r2SCAN gives Na2AgPd3Al4 [P-4m2] a calculated band gap of 0.00 eV.